crystal	space group	system	theory	result
Sb2Se2Te	-	neutral Sb vacancy in a sheet, 35-atom cell	PBEsol	calculated largest energy gap near the Fermi level 0.840 eV; calculated energy gap between occupied and unoccupied states 0.000 eV
BaRh2	Fd-3m, cubic	neutral interstitial carbon atom, 24 atoms per supercell	rev-vdW-DF2	DOS near EF (about ±0.4 eV) 1.215 states/eV per atom
ordered In0.5Al0.5N	Cm, monoclinic	-	PET-OMat-S (machine-learned potential)	heat of formation -0.7 eV per atom
Ti4HgPbC2	P-6m2, hexagonal	germanium at the lead position, 1-in-4 replacement	r²SCAN	DOS near EF (about ±0.4 eV) 0.450 states/eV per atom